Ni2Al2Se5 (space group P-3m1), sheet, 2 layers by r2SCAN+rVV10 (remark: not the ground state; doubtful) -> E_vac − E_F 3.91 eV
ordered AmAs0.25P0.75 (space group No. 221) by DFT-PBEsol -> calculated density 10.34 g/cc, mean nearest-neighbour distance 2.840 Å, unit cell dimension a 5.679 Å, average distance from P to its 6 nearest neighbors 2.840 Å, average distance from As to its 6 nearest neighbors 2.840 Å
Ga2Rh2Sr (space group No. 139) by DFT-PBEsol (remark: without LO-TO splitting) -> top zone-centre optical mode 257 1/cm
V4Ru4Ir5 (space group I4/m), (100) surface, 4.8 Å film by CHGNet 0.3.0 (machine-learned potential) -> surface energy 2.04 J m⁻²
GaSr2SbP (space group No. 11), (010)-oriented surface, film 4.4 angstroms in thickness by DFT-r2SCAN -> E_vac − E_VBM 3.55 eV
GaPdO2 (space group No. 194), neutral H interstitial defect, 32 atoms per supercell, pure elements as reference by MS-PBEl (remark: doubtful: it includes the strain energy of another functional's geometry) -> formation enthalpy -0.06 eV
Ag3Sn (space group I4/mmm), (100) surface, 6.3 Å film by r2SCAN+D3(BJ)-ATM -> E_vac − E_F 4.32 eV
AgMgCa4 (space group No. 123), neutral Mg-on-Ca antisite defect (4-fold site), 24-atom supercell by DFT-r2SCAN -> DOS within ~0.4 eV of E_F 0.823 states/eV per atom
Pt2SrB (space group No. 153), Cl on the B site, 1 out of 9 by DFT-r2SCAN -> substitution energy 0.47 eV
Sr2Pd2Al (space group Fdd2), (100) surface, 5.1 Å film by DFT-r2SCAN -> mean nearest-neighbour distance 2.700 Å, slab thickness between the outermost nuclei 4.555 Å, closest atom–atom distance 2.435 Å
ScInZnSe3 (space group Cmcm), (110) surface, 7.5 Å film by DFT-r2SCAN -> E_vac − E_VBM 5.53 eV
Fe4Co3PtNi2 (space group P4mm), (110) surface, 8.0 Å film by WC (remark: doubtful: it includes the strain energy of another functional's geometry) -> surface energy 2.53 J m⁻²
Ga3InN2Sb2 (space group No. 8), (010)-oriented surface, film 5.7 angstroms in thickness by r2SCAN+SOC -> theoretical lowest direct band-gap energy E_dir 0.924 eV
Co2HgCuS4 (space group No. 10) by DFT-HSE06 -> theoretical band gap E_g 0.00 eV
VTi2O4 (space group No. 43) by DFT-r2SCAN (remark: doubtful) -> magnetization M 0.14 Bohr magnetons per atom
Sb2SeTe2 (space group P-1), Cl substituting for Se (6-fold site), 1 in 6 by r2SCAN+D3(BJ) -> substitution energy -0.20 eV
ZrNbMn2 (space group Fm-3m) by PBEsol+DMFT -> largest paramagnetic-state d-shell local moment at long times 0.362 μ_B, maximum instantaneous local moment of a d shell 1.943 μ_B, effective mass enhancement 1.422
Ni2Mn3 (space group No. 123), (101)-oriented surface, film 10.8 angstroms in thickness by DFT-HSE06 -> DOS within ~0.2 eV of E_F 0.197 states/eV per atom, spin polarization near E_F 18.74 %, largest local spin magnetic moment μ_spin 4.389 μ_B
Co2TiSc (space group No. 123), (110)-oriented surface, film 6.3 angstroms in thickness by DFT (LDA) -> DOS within ~0.2 eV of E_F 0.858 states/eV per atom, largest local spin magnetic moment μ_spin 0.000 μ_B
Al2MoNb3C2 (space group No. 156), vanadium on the Nb site (site 1 of 3), 1 out of 12 by MACE-MPA-0 (machine-learned potential) -> substitution energy 0.18 eV
Li3Tl2Br5 (space group C2/m), neutral Br vacancy (site 3 of 3), 30-atom cell by DFT-r2SCAN -> mean outward relaxation of the nearest neighbours around the defect 0.553 Å, largest host-atom relaxation distance 1.089 Å
SnPb2Br6 (space group No. 166) by DD-r2SCANH -> theoretical largest energy gap near the Fermi level 3.518 eV, theoretical energy gap between occupied and unoccupied states 3.518 eV
VCs2Cl4Br2 (space group No. 139) by DFT-PBEsol -> elastic modulus C13 8.26 GPa, elastic modulus C33 14.74 GPa, elastic modulus C44 7.06 GPa, largest local spin magnetic moment μ_spin 0.978 μ_B, Hill-averaged Poisson ratio 0.285, polycrystalline longitudinal sound velocity 2.253 km s⁻¹
ordered Ta0.5Nb0.5W (space group No. 225), (110)-oriented surface, film 9.1 angstroms in thickness by r2SCAN+SOC -> DOS within ~0.2 eV of E_F 0.830 states/eV per atom